First-principles data

| Compound | Symmetry | Functional | Result | observed |
|---|---|---|---|---|
| Si₇C₇F | P3̄m1 | r2SCAN+rVV10 | density 3.16 g/cm^3; formation energy ΔEcp relative to the most competing phases 40 meV per atom; E_coh per atom 6.44 eV per atom | - |
| HfTa2O7 | Ima2 | r2SCAN | density 8.85 g/cm^3; formation energy ΔEcp relative to the most competing phases 36 meV per atom; E_coh per atom 7.48 eV per atom | - |
| Ca₄Ga₇AlO₁₆ | P2₁ | r2SCAN | density 4.28 g/cm^3; formation energy ΔEcp relative to the most competing phases -1 meV per atom; E_coh per atom 5.33 eV per atom | - |
| Fe2RuHg | P42/mcm | r2SCAN | density 11.65 g/cm^3; formation energy ΔEcp relative to the most competing phases 292 meV per atom; E_coh per atom 3.73 eV per atom; total density of states (TDOS) at EF 0.76 per eV per atom | - |
| TmZrGa4 | I-4m2 | r2SCAN | density 8.01 g/cm^3; formation energy ΔEcp relative to the most competing phases 93 meV per atom; total density of states (TDOS) at EF 0.37 per eV per atom | - |
| Ag₁₆In₁₆TeSe₁₆S₁₅ | P1 | HSEsol | density 5.49 g/cm^3 | - |
| K₂Sn₂O₃ | Pmmn | r2SCAN+rVV10 | density 4.23 g/cm^3; formation energy ΔEcp relative to the most competing phases -47 meV per atom; E_coh per atom 4.11 eV per atom | K2Sn2O3 (rhombohedral, R-3m): density 3.98 g/cm³ |
| Hg₂Ir₂O₇ | Fd3̄m | r2SCAN | density 11.20 g/cm^3; formation energy ΔEcp relative to the most competing phases -40 meV per atom; E_coh per atom 3.89 eV per atom; total density of states (TDOS) at EF 0.45 per eV per atom | - |
| CsY3Al4Te2 | P-6m2 | r2SCAN | density 4.39 g/cm^3; formation energy ΔEcp relative to the most competing phases 106 meV per atom; E_coh per atom 4.10 eV per atom; total density of states (TDOS) at EF 0.17 per eV per atom | - |
| Ba3O2Te | Immm | r2SCAN+rVV10 | density 5.57 g/cm^3; E_coh per atom 5.06 eV per atom | - |
| SnGe₂Si | Pna2₁ | r2SCAN | density 4.92 g/cm^3; formation energy ΔEcp relative to the most competing phases 41 meV per atom; E_coh per atom 3.88 eV per atom | - |
| RbCuTe | Cmcm | r2SCAN | density 4.17 g/cm^3; formation energy ΔEcp relative to the most competing phases 100 meV per atom; E_coh per atom 2.91 eV per atom | - |
| BaScS₂ | R3̄m | r2SCAN | density 4.32 g/cm^3; formation energy ΔEcp relative to the most competing phases 101 meV per atom; E_coh per atom 5.17 eV per atom; total density of states (TDOS) at EF 0.44 per eV per atom | - |
| BaMgNi₃O₈ | R3̄m | r2SCAN+U | density 4.36 g/cm^3; formation energy ΔEcp relative to the most competing phases 54 meV per atom | - |
| Cs2InGaF6 | Fm-3m | r2SCAN | density 4.95 g/cm^3; formation energy ΔEcp relative to the most competing phases 34 meV per atom; E_coh per atom 3.98 eV per atom | - |
| AgCo₇Au₈O₁₆ | P3̄m1 | r2SCAN+U | density 10.76 g/cm^3; formation energy ΔEcp relative to the most competing phases 51 meV per atom; total density of states (TDOS) at EF 0.05 per eV per atom | - |